a CuScZrS4(101) slab (space group Imma, orthorhombic) (top layer a half layer of Zr, then Cu) was studied in DFT (r2SCAN), where its direction-averaged surface stress (tensile positive) equals -0.5 N/m. O vacancy in tetragonal BaTiO3 (space group P4mm) (site 1b at 0.5 0.5 0.04, in the growth that favours it most) was studied in r²SCAN with HSE06 band edges (remark: further charges may be stable; By its imaginary polar vibration the perfect crystal would distort at 0 K, and these numbers are for the undistorted form), where its defect formation energy at the valence band maximum (q = +2) equals -6.02 eV and its defect formation energy at the valence band maximum (q = +1) equals -2.92 eV.